Within PBEsol, a single W adatom on the Ru_0.75Ag_0.25 top layer of Ru(0001) (remark: the added element's arrangement is assumed) is found to have an adatom–Ru bond length (shortest) at the lowest-barrier diffusion transition state of 2.15 Å, an adatom height at the transition state of the easiest hop, relative to the clean surface's outermost atom of 1.39 Å, a Bader charge at the transition state of the lowest-barrier hop of 0.50 e and a magnitude of the adatom's Hirshfeld magnetic moment (spin only) at the easiest hop's transition state of 0.00 μB.